Task: estimate the r²SCAN+rVV10 result for a bilayer of BiTeBr (Te-Bi-Br from the bottom) in AbC BcA stacking (stacking notation starts at the bottom, capitals mark anions) (remark: not checked against measurements).
Answer: stacking energy relative to AbC AbC 4.77 meV per unit cell, dipole potential step (upper vacuum relative to lower vacuum) -1574.8 mV and net electron gain of the top layer from the bottom layer -0.91 ×10¹² cm⁻²

Task: estimate the rev-vdW-DF2 result for a parallel bilayer of CdBr2 midway between AbC AbC and AbC BcA stacking (stacking notation starts at the bottom, capitals mark anions) (remark: not checked against measurements; sensitive to the choice of valence shells).
Answer: stacking energy relative to AbC AbC 14.49 meV per unit cell and interlayer gap Δz between the interfacial atomic planes 3.272 Å

Task: estimate the optB86b-vdW result for a HfSSe (Se-Hf-S from the bottom) on HfS2 bilayer with the HfS2 layer on AbC and the HfSSe layer on BcA sites (stacking written from the bottom layer up, anion sites capitalized, lattice mismatch fully accommodated by strain) (remark: not checked against measurements; sensitive to the choice of valence shells).
Answer: stacking energy relative to AbC AbC 25.94 meV per unit cell and interlayer gap Δz between the interfacial atomic planes 3.149 Å

Task: estimate the r²SCAN+rVV10 result for a parallel MgBr2/ZrSe2 bilayer (MgBr2 on top) halfway between AbC AbC and AbC BcA stacking (stacking written from the bottom layer up, anion sites capitalized, lattice mismatch fully accommodated by strain) (remark: not checked against measurements).
Answer: stacking energy relative to AbC AbC 16.53 meV per unit cell, interlayer gap Δz between the interfacial atomic planes 3.349 Å and dipole potential step (upper vacuum relative to lower vacuum) 101.9 mV

Q: What does HSE06-D3(BJ) on r²SCAN+rVV10 geometries give for a parallel bilayer of CdI2-type ZnBr2 on PtSe2 in AbC CaB stacking (stacking written from the bottom layer up, anion sites capitalized, lattice mismatch fully accommodated by strain) (remark: not checked against measurements; sensitive to the layer spacing, which this method didn't relax)?
A: The stacking energy relative to AbC AbC is 101.33 meV per unit cell.

Task: estimate the r²SCAN+rVV10 result for the SnSSe-over-ZrS2 heterostructure (S-Sn-Se upward) with a top-layer displacement of 7/12 along the long cell diagonal relative to AbC CaB stacking (strain-matched to a common lattice, stacking letters run upward with anion sites capitalized, AbC AbC falls at 1/3) (remark: not checked against measurements).
Answer: stacking energy relative to AbC AbC 19.65 meV per unit cell, interlayer gap Δz between the interfacial atomic planes 3.144 Å and dipole potential step (upper vacuum relative to lower vacuum) 278.1 mV

Q: What does r²SCAN+rVV10 give for HfSSe/HfSe2 heterobilayer (top/bottom) in AbC/CaB stacking, upper layer Se-Hf-S bottom to top (stacking written from the bottom layer up, anion sites capitalized, lattice mismatch fully accommodated by strain) (remark: not checked against measurements)?
A: The stacking energy relative to AbC AbC is 80.51 meV per unit cell, the interlayer gap Δz between the interfacial atomic planes is 3.741 Å and the dipole potential step (upper vacuum relative to lower vacuum) is 73.8 mV.

Task: estimate the optB86b-vdW result for a bilayer of PtSSe (S-Pt-Se from the bottom) on PtS2 in AbC BcA stacking (sites lettered from the bottom, anions in capitals, strained to a common lattice) (remark: not checked against measurements; sensitive to the choice of valence shells).
Answer: stacking energy relative to AbC AbC 61.44 meV per unit cell and interlayer gap Δz between the interfacial atomic planes 2.974 Å